Simulation summary

Crystal; Symmetry; System; Method; Remark; Result
Be4GeOs; F-43m; -; r2SCAN meta-GGA; -; magnetic moment 0.00 μB/atom
Ta2MoC3; I4/mmm; -; r2SCAN meta-GGA; -; bulk modulus 336 GPa
C2GaTi4; Pmma; -; r2SCAN meta-GGA; -; volume 14.9 Å³/atom
NTiZr2; Immm; -; r2SCAN meta-GGA; -; volume 16.9 Å³/atom
TlIn7P8; P3m1; -; r2SCAN+rVV10; -; formation energy -0.28 eV/atom
CuInS4Si; I-4; -; r2SCAN+rVV10; -; volume 20.5 Å³/atom
AlFePt2; Pmmn; -; r2SCAN meta-GGA; -; "density 13.81 g/cm³; energy above competing phases 40 meV/atom; cohesive energy 5.58 eV/atom; states at Fermi level 0.40 per eV per atom"
ThAsI; Pnma; -; r2SCAN+rVV10; -; "shear modulus 23 GPa; Young's modulus 60 GPa"
CsSrMgF5; P4/nmm; (101) surface; r2SCAN+rVV10; -; surface energy 0.55 J/m2
Cu2CdSiTe2S2; C2; -; r2SCANh; -; computed band gap 1.62 eV
AlLiSe2SiTe2; C2; -; r2SCAN+rVV10; -; "shear modulus 15 GPa; Young's modulus 37 GPa"
Nb14C6NTe7Se7; P321; -; r2SCAN+rVV10; -; volume 19.1 Å³/atom
La2W3O12; P-421m; -; HSE06 hybrid DFT; -; volume 19.2 Å³/atom
Ni24OsSi7; Pm-3m; -; DFT (PBEsol); the magnetic order is undecided; "largest atomic moment 0.18 μB; magnetisation 0.00 T; size of the spin polarisation at Fermi level 0.00 %; lead of parallel spins over the best other order -1 meV per magnetic atom"
K2NaRuO5; P31; neutral O vacancy; r2SCAN meta-GGA; -; change of the net moment by a vacancy 0.08 μB
SiW; P213; -; r2SCAN meta-GGA; -; "shear modulus 143 GPa; Young's modulus 359 GPa"